Simulation summary

1. Fe<sub>2</sub>Ni<sub>3</sub>Al (Cmcm, #63), double counting: fixed, kelvin: 600: r2SCAN+DMFT at 600 K with a fixed double counting smaller of the magnetic-ion shares of the valence and conduction band edge states in DMFT, taken as 0 when no gap exists or a wide band sets it 0.00 %
2. Fe<sub>2</sub>IrAl<sub>2</sub> (I4/mmm, #139), double counting: fixed, kelvin: 600: r2SCAN+DMFT at 600 K with a fixed double counting smaller of the magnetic-ion shares of the valence and conduction band edge states in DMFT, taken as 0 when no gap exists or a wide band sets it 0.00 %
3. CoPd<sub>2</sub> (Immm, #71), double counting: fixed, kelvin: 600: r2SCAN+DMFT at 600 K with a fixed double counting smaller of the magnetic-ion shares of the valence and conduction band edge states in DMFT, taken as 0 when no gap exists or a wide band sets it 0.00 %
4. SrNbO<sub>3</sub> (I4/mcm, #140), double counting: following, kelvin: 600: r2SCAN+DMFT at 600 K smaller of the magnetic-ion shares of the valence and conduction band edge states in DMFT, taken as 0 when no gap exists or a wide band sets it 0.00 %
5. Ni(NO3)2 (I41/a), double counting: following, kelvin: 600: r2SCAN+DMFT at 600 K smaller of the magnetic-ion shares of the valence and conduction band edge states in DMFT, taken as 0 when no gap exists or a wide band sets it 1 %
6. Fe<sub>2</sub>MnSn (P4/mmm, #123), double counting: fixed, kelvin: 600: r2SCAN+DMFT at 600 K with a fixed double counting smaller of the magnetic-ion shares of the valence and conduction band edge states in DMFT, taken as 0 when no gap exists or a wide band sets it 0.00 %
7. WMn<sub>3</sub>B<sub>4</sub> (Pm, #6), double counting: fixed, kelvin: 600: r2SCAN+DMFT at 600 K with a fixed double counting smaller of the magnetic-ion shares of the valence and conduction band edge states in DMFT, taken as 0 when no gap exists or a wide band sets it 0.00 %
8. γ′-TaCo<sub>3</sub>, double counting: fixed, kelvin: 600: r2SCAN+DMFT at 600 K with a fixed double counting smaller of the magnetic-ion shares of the valence and conduction band edge states in DMFT, taken as 0 when no gap exists or a wide band sets it 0.00 %
9. Co<sub>3</sub>PtN (Pm-3m, #221), double counting: fixed, kelvin: 600: r2SCAN+DMFT at 600 K with a fixed double counting smaller of the magnetic-ion shares of the valence and conduction band edge states in DMFT, taken as 0 when no gap exists or a wide band sets it 0.00 %
10. tetragonal PbVO<sub>3</sub>, double counting: following, kelvin: 300: PBEsol+DMFT at 300 K smaller of the magnetic-ion shares of the valence and conduction band edge states in DMFT, taken as 0 when no gap exists or a wide band sets it 79 %
11. Hf<sub>15</sub>TiO<sub>9</sub>N<sub>15</sub> (R3, #146), double counting: following, kelvin: 600: r2SCAN+DMFT at 600 K smaller of the magnetic-ion shares of the valence and conduction band edge states in DMFT, taken as 0 when no gap exists or a wide band sets it 32 %
12. CuOsO4 (Cmmm), double counting: following, kelvin: 600: r2SCAN+DMFT at 600 K smaller of the magnetic-ion shares of the valence and conduction band edge states in DMFT, taken as 0 when no gap exists or a wide band sets it 0.00 %
13. CaLu2Rh2GeSi2 (Cmcm), double counting: fixed, kelvin: 600: r2SCAN+DMFT at 600 K with a fixed double counting smaller of the magnetic-ion shares of the valence and conduction band edge states in DMFT, taken as 0 when no gap exists or a wide band sets it 0.00 %
14. NiPd<sub>3</sub> (P4/mmm, #123), double counting: fixed, kelvin: 600: r2SCAN+DMFT at 600 K with a fixed double counting smaller of the magnetic-ion shares of the valence and conduction band edge states in DMFT, taken as 0 when no gap exists or a wide band sets it 0.00 %
15. CuV2O6 (Cmce), double counting: following, kelvin: 600: r2SCAN+DMFT at 600 K smaller of the magnetic-ion shares of the valence and conduction band edge states in DMFT, taken as 0 when no gap exists or a wide band sets it 12 %
16. ThFeB4 (Pbam), double counting: fixed, kelvin: 600: r2SCAN+DMFT at 600 K with a fixed double counting smaller of the magnetic-ion shares of the valence and conduction band edge states in DMFT, taken as 0 when no gap exists or a wide band sets it 0.00 %
17. Cr3Te4 (C2/m), double counting: fixed, kelvin: 600: r2SCAN+DMFT at 600 K with a fixed double counting smaller of the magnetic-ion shares of the valence and conduction band edge states in DMFT, taken as 0 when no gap exists or a wide band sets it 0.00 %
18. MnFe3BAs2 (P42/m), double counting: fixed, kelvin: 600: r2SCAN+DMFT at 600 K with a fixed double counting smaller of the magnetic-ion shares of the valence and conduction band edge states in DMFT, taken as 0 when no gap exists or a wide band sets it 0.00 %
19. Fe<sub>2</sub>Pt (I4/mmm, #139), double counting: fixed, kelvin: 600: r2SCAN+DMFT at 600 K with a fixed double counting smaller of the magnetic-ion shares of the valence and conduction band edge states in DMFT, taken as 0 when no gap exists or a wide band sets it 0.00 %
20. Fe<sub>2</sub>GaB<sub>2</sub> (Cmmm, #65), double counting: fixed, kelvin: 600: r2SCAN+DMFT at 600 K with a fixed double counting smaller of the magnetic-ion shares of the valence and conduction band edge states in DMFT, taken as 0 when no gap exists or a wide band sets it 0.00 %
21. Heusler Co2NbAl (Fm-3m), double counting: fixed, kelvin: 600: r2SCAN+DMFT at 600 K with a fixed double counting smaller of the magnetic-ion shares of the valence and conduction band edge states in DMFT, taken as 0 when no gap exists or a wide band sets it 0.00 %
22. FeCoAs (F-43m, #216), double counting: fixed, kelvin: 600: r2SCAN+DMFT at 600 K with a fixed double counting smaller of the magnetic-ion shares of the valence and conduction band edge states in DMFT, taken as 0 when no gap exists or a wide band sets it 0.00 %
23. CsTi<sub>3</sub>O<sub>6</sub> (C2/m, #12), double counting: fixed, kelvin: 600: r2SCAN+DMFT at 600 K with a fixed double counting smaller of the magnetic-ion shares of the valence and conduction band edge states in DMFT, taken as 0 when no gap exists or a wide band sets it 0.00 %
24. Ni<sub>2</sub>Pd<sub>4</sub>Pt<sub>3</sub> (I4/mmm, #139), double counting: fixed, kelvin: 600: r2SCAN+DMFT at 600 K with a fixed double counting smaller of the magnetic-ion shares of the valence and conduction band edge states in DMFT, taken as 0 when no gap exists or a wide band sets it 0.00 %